Computed values

Ti2VSe6 (C2/m) / r2SCAN+rVV10 / enthalpy of formation -1.14 eV per atom
(La<sub>0.375</sub>Lu<sub>0.625</sub>)<sub>2</sub>O<sub>3</sub> (Ia-3, cubic), statistically disordered mixed crystal / r²SCAN / enthalpy of formation -3.75 eV per atom
LuV<sub>0.5</sub>Ni<sub>0.5</sub>O<sub>3</sub> (Pnma, orthorhombic), statistically disordered mixed crystal / r2SCAN+U / enthalpy of formation -2.96 eV per atom
Sn(Se<sub>0.9445</sub>Te<sub>0.0555</sub>)<sub>2</sub> (P-3m1, trigonal), statistically disordered mixed crystal / r2SCAN+rVV10 / enthalpy of formation -0.42 eV per atom
ZnTi<sub>4</sub>N<sub>2</sub> (Cmcm, orthorhombic) / r²SCAN / enthalpy of formation -1.28 eV per atom
Al<sub>2</sub>GaCu<sub>3</sub>Se<sub>6</sub> (C2, monoclinic) / r²SCAN / enthalpy of formation -0.69 eV per atom
YGdO<sub>3</sub> (Ia-3, cubic), statistically disordered mixed crystal / r²SCAN / enthalpy of formation -3.79 eV per atom
W<sub>0.476</sub>Mo<sub>0.524</sub>Si<sub>2</sub> (I4/mmm, tetragonal), statistically disordered mixed crystal / r²SCAN / enthalpy of formation -0.40 eV per atom
Na2TeCl6 (R-3) / r2SCAN+rVV10 / enthalpy of formation -1.39 eV per atom
Zn<sub>0.375</sub>Mg<sub>0.625</sub>GeP<sub>2</sub> (I-42d, tetragonal), statistically disordered mixed crystal / r²SCAN / enthalpy of formation -0.35 eV per atom
PrTe2Se (Cmcm) / r2SCAN+rVV10 / enthalpy of formation -1.35 eV per atom
Co<sub>0.746</sub>Al<sub>0.254</sub> (Fm-3m, cubic), statistically disordered mixed crystal / r²SCAN / enthalpy of formation -0.12 eV per atom
Sr0.65Ca0.35WO4 (I41/a), random alloy / r²SCAN / enthalpy of formation -2.88 eV per atom
anticotunnite Li<sub>2</sub>O / r²SCAN / enthalpy of formation -1.89 eV per atom; vs lab value: Li2O (Fm-3m): formation enthalpy -599 kJ/mol, or -2.07 eV/atom (298 K)
CaSrO (Ca fraction 0.754) (Fm-3m, cubic), statistically disordered mixed crystal / r²SCAN / enthalpy of formation -3.13 eV per atom
Y<sub>2</sub>Mo<sub>1.5</sub>Mn<sub>0.5</sub>O<sub>7</sub> (Fd-3m, cubic), statistically disordered mixed crystal / r2SCAN+U / enthalpy of formation -2.96 eV per atom
Co<sub>0.25</sub>Zn<sub>0.75</sub>Pt (P4/mmm, tetragonal), statistically disordered mixed crystal / r²SCAN / enthalpy of formation -0.49 eV per atom
ZnSnP14 (Pnma) / r²SCAN / enthalpy of formation -0.09 eV per atom
Ni<sub>2</sub>AsS<sub>2</sub> (P6<sub>3</sub>/mmc, hexagonal) / r2SCAN+rVV10 / enthalpy of formation -0.34 eV per atom
double perovskite YBa<sub>2</sub>SbO<sub>6</sub> / r²SCAN / enthalpy of formation -2.95 eV per atom
rhombohedral Cr<sub>2</sub>Se<sub>3</sub> / r²SCAN / enthalpy of formation -0.83 eV per atom; vs lab value: Cr2Se3 (γ): formation enthalpy -246.7 kJ/mol (298 K)
BaNb2O6 (C2221) / r²SCAN / enthalpy of formation -3.11 eV per atom
Lu2Ru2O7 (Fd-3m) / r²SCAN / enthalpy of formation -2.42 eV per atom
MoAl3 (C2/m) / r²SCAN / enthalpy of formation -0.35 eV per atom